DFT results

Calculations on KCl(110) on top of KInTe2(211), fit 2 with r²SCAN+rVV10 yield a work per unit area to separate the interface into two free surfaces of 0.294 J/m^2, a shortest nearest-neighbor distance across the interface of 2.60 Å and an interfacial dipole shift of -0.382 eV. With r²SCAN+rVV10 with HSE06 band edges, we obtain for P4/nmm Ba2OTe(001) on P41212 SiO2(001) a valence-band offset (film minus the substrate) of 3.61 eV and a conduction-band offset (film minus the substrate) of -1.53 eV. With r²SCAN+rVV10 with HSE06 band edges, we obtain for Fm-3m BaF2(110) on P-4m2 InGaSb2(100) [zincblende (110)] a valence-band offset (film minus the substrate) of -5.59 eV and a conduction-band offset (film minus the substrate) of 3.13 eV. With r²SCAN+rVV10, we obtain for a bilayer with W0.25Mo0.75Se2 on top of MoSeS a binding energy per unit area of 17.4 meV Å⁻², a separation between the two sheets of 3.46 Å and a dipole-induced potential step at the interface of -0.0585 eV.